Computed values

An isolated Si impurity in hexagonal Pd3La7 [P6_3mc] was studied in r²SCAN, where its solution energy of Si on the Pd site equals -1.67 eV, its ΔH_sol(Si on Pd site) at saturation equals 0.13 eV, its misfit volume of substitutional silicon on the palladium sublattice equals 4.1 Å^3 and its E_b(Si_Pd–vacancy) equals -0.06 eV.